Simulation summary

Within rev-vdW-DF2, Co(CH₂CHCH₂)(CO)₃* on CoSi₂(111) (Si-terminated) with 6.1 Co per nm² pre-adsorbed (in-plane cell area 1.49 nm²) (remark: a bond is so stretched that an adsorbate may be little more than its pieces) is found to have a minimum adsorbate–surface Co–Si distance of 2.26 Å, a shortest bond between an Co atom of the adsorbate and an Co atom of the surface of 2.54 Å, a minimum adsorbate–surface C–Co distance of 1.75 Å, a maximum C-C bond length within the adsorbate of 1.47 Å, a length of the longest Co-C bond within the adsorbed species of 2.12 Å and a length of the longest C-O bond within the adsorbed species of 1.17 Å.